| Crystal | System | Theory | Remark | Result |
|---|---|---|---|---|
| amorphous-phase InGaZnO$_4$ | O atom (bonded to 2 In and 2 Ga; 3.16 Å from the defect) at an O vacancy holding one H (charge -1; as H on metal; the missing O was bonded to 1 In, 1 Ga and 2 Zn; nearest metals Ga at 1.7 Å, Zn at 2.0 Å, Zn at 2.4 Å, In at 3.1 Å and Ga at 3.2 Å) | LAK on r2SCAN geometries | such values missed their lab check; a learned potential made the glass; it may ionize in a larger cell; metals trap two of the electrons, and in HSE06 such forms are almost never as stable as charge +1 | oxygen-17 quadrupolar coupling C_Q 2.69 MHz |
| In-Ga-Zn oxide (amorphous, 1:2:1 metal atomic ratio) | O atom (bonded to 3 Ga; 3.99 Å from the defect) at interstitial H (charge +1; as a hydroxyl; nearest metals Ga at 2.5 Å, In at 2.7 Å, Zn at 2.7 Å, In at 2.9 Å and Ga at 2.9 Å) | r2SCAN | such values missed their lab check; a learned potential made the glass | oxygen-17 quadrupolar coupling C_Q 5.84 MHz; EFG asymmetry parameter η 0.37 |
| In-Ga-Zn oxide (amorphous, 1:3:2 metal atomic ratio) | O atom (bonded to 2 Ga and 1 Zn; 3.99 Å from the defect) at interstitial H (charge -1; as H on metal; nearest metals Zn at 1.8 Å, In at 1.9 Å, Ga at 2.7 Å, In at 3.2 Å and Ga at 3.2 Å) | r2SCAN | such values missed their lab check; a learned potential made the glass; usually not the lowest form at this charge | oxygen-17 quadrupolar coupling C_Q 6.38 MHz; EFG asymmetry parameter η 0.19 |